| formula | space group | system | theory | remark | interstitial Ar–vacancy binding energy without zero-point correction (positive = attractive) [eV] | Ar–vacancy binding energy (relative to interstitial Ar, positive for attraction, with r2SCAN ZPE correction) [eV] |
|---|---|---|---|---|---|---|
| Pt | Fm-3m | Ar trapped at a vacancy, Ar next to 12 Pt | PBEsol on rescaled r2SCAN geometries | not checked against measurements; run without spin, though r2SCAN would give the crystal moments; the small cell strains the interstitial, raising its energy | 6.24 | 6.23 |